According to v2-sregTM, the (110) surface of VCrIrSi in F-43m (6.2 Å film) (remark: doubtful) has a density of states within about 0.2 eV of the Fermi level of 0.593 states/eV per atom, a spin polarisation near the Fermi level of -10.22 % and a largest spin moment on one atom of 2.711 μB.

According to r²SCAN, MoPt5(010) in Cmmm (5.9 Å film) has a surface energy of 1.81 J/m².

According to r²SCAN+D3(BJ), a sheet of W2Mo3Se10 in Cm (1 layer) has an electron affinity of 3.87 eV.

According to SevenNet-0 (machine-learned potential), Sc3In2Al3N8 in R3m has a formation energy of -1.03 eV per atom.

According to HSE06, BiNbO4(001) in I4_1/a (8.4 Å film) has a mean distance to the nearest neighbour of 1.933 Å, a distance between the film's outermost nuclei of 7.433 Å and a shortest distance between two atoms of 1.787 Å.

At the r²SCAN+SOC level, As_Pt in PtIn2 in Fm-3m (1 in 8) shows a substitution energy of 0.91 eV.

According to PET-OMat-S+D3(BJ) (machine-learned potential), CdMgHg2S3Se in Pm has a bulk modulus of 55 GPa.

At the rMS-RPBEl level, Fe_Al in NiAs-type AlAs in P6_3/mmc (1 in 18) (remark: doubtful: it includes the strain energy of another functional's geometry) shows a substitution energy of 0.96 eV.

According to vdW-DF-C09, the (001) surface of ZrTiN in C2/m (19.7 Å film) (remark: doubtful: it includes the strain energy of another functional's geometry) has a surface energy of 2.23 J/m².

According to r²SCAN+D3(BJ), TiSn3SAsSe6 in Cm (close pair) (remark: doubtful: it includes the strain energy of another functional's geometry) has an interaction energy of the pair (negative for attraction) of -0.913 eV.

At the PET-MAD-S 1.6 (machine-learned potential) level, a (10-10) slab of calcium-intercalated graphite (CaC6) (3.7 Å film) shows a surface energy of 2.25 J/m².

At the PBEsol level, the (110) surface of V2In in I4/mmm (6.7 Å film) shows a work function of 4.48 eV.

According to r²SCAN, Si substituting for As (next to 6 Hf) in Hf3ZrBi2As2 in P3m1 (1 in 8) has a density of states within about 0.4 eV of the Fermi level of 0.346 states/eV per atom.

At the r²SCAN level, Nb4Sn3(101) in I4/mmm (3.5 Å film) shows a density of states within about 0.2 eV of the Fermi level of 0.885 states/eV per atom.

At the PET-OMat-S+D3(BJ) (machine-learned potential) level, a 2D form of GdSI in Pmmn (1 layer) shows a formation energy of -1.97 eV per atom.

According to PBEsol, Hf_Ba (site 2 of 3) in Ba3LaTi4O12 in P4/mmm (1 in 6) has a substitution energy of 2.45 eV.

According to r²SCAN+D3(BJ)-ATM, Se_In (q = 0) (next to 3 In and 3 Se) in In3Se2 in R-3m (35-atom cell) has a density of states within about 0.4 eV of the Fermi level of 0.319 states/eV per atom.

At the HSE06 level, InBi3Te4(100) in I4/mmm (6.4 Å film) shows a work function of 3.74 eV.

At the r²SCAN level, W_Sn in alpha-Sn in Fd-3m (1 in 32) (remark: doubtful: a missing or small moment may come from starting with too little spin, or none) shows a density of states within about 0.4 eV of the Fermi level of 0.235 states/eV per atom.

At the HSE06 level, Zr2TaGe2(101) in P4/mbm (9.9 Å film) (remark: doubtful: it includes the strain energy of another functional's geometry) shows a surface energy of 2.39 J/m².

According to vdW-DF3-opt1, Sr2In3GaS8 in P222 (remark: doubtful: it includes the strain energy of another functional's geometry) has an energy of mixing from SrIn2S4 and SrGa2S4 in the I422 structure of 7.375 meV/atom.

At the PBEsol+D3 level, Ga2Al2NP3(11-20) in P3m1 (7.3 Å film) shows a calculated band gap of 1.68 eV.

At the HSE06 level, Al_Cd in CuCd2GaTe4 in I-42m (1 in 8) shows a substitution energy of 1.05 eV.

According to HSE06, V_Mg (q = 0) (site 2 of 2) in Mg2PbSnS4 in P2/m (32-atom cell, from the pure elements) has a formation energy of 2.90 eV.

At the PBEsol level, a neutral Ni vacancy (site 1 of 3) in V3Ni5 in Pbam (32-atom cell) shows a density of states within about 0.4 eV of the Fermi level of 1.077 states/eV per atom.

At the r²SCAN level, Cu2MnSiS4(100) in I-42m (7.9 Å film) shows a net magnetic moment of 0.62 μB per atom.

At the HSE06 level, Na_Ca in SrCaSn2O6 in Pmn2_1 (1 in 4) (remark: doubtful: the moment doesn't fit the electron count, so bands are partly filled on this k-mesh) shows a calculated widest gap near the Fermi level of 3.662 eV, a calculated gap between filled and empty levels of 0.000 eV, a net spin moment of the cell of 0.500 μB and a largest spin moment on one atom of 0.045 μB.

At the PET-OMat-S (machine-learned potential) level, B4P2AsSb in R3m shows a volume of 13.9 Å³ per atom.

According to r²SCAN+SOC, H_i (q = 0) in La4As2SbBi in P2/m (32-atom cell) (remark: doubtful: the average over energy may be far from the value at the Fermi level itself, and can even change the other way) has a density of states within about 0.4 eV of the Fermi level of 0.280 states/eV per atom.

At the rMS-RPBEl level, a sheet of Pt2SSe3 in P21/m (2 layers) shows an ionization potential of 5.12 eV.

According to rev-vdW-DF2, a neutral Pt vacancy in Ba2Pt6BSb in R-3m (30-atom cell) has a density of states within about 0.4 eV of the Fermi level of 0.440 states/eV per atom.

At the HSE06 level, Ba2GeP2 in P2_1/c shows a calculated widest gap near the Fermi level of 0.945 eV and a calculated gap between filled and empty levels of 0.945 eV.